Calculated properties

[r2SCAN] orthorhombic TaVGe [Fmmm], in the unit cell of TaNbGe: average nearest-neighbor distance at the 15-coordinate V site = 3.079 Å